At the PET-OMAD-S (machine-learned potential) level, cubic Mg-Zn-Al compound MgZnAl (F-43m, no. 216) shows a Hill shear modulus of 30.55 GPa, an isotropic Young's modulus in the Voigt–Reuss–Hill (VRH) scheme of 77.98 GPa, an elastic stiffness constant C11 of 94.23 GPa, an elastic stiffness constant C12 of 39.99 GPa, an elastic stiffness constant C44 of 33.08 GPa and a VRH Poisson's ratio of 0.276.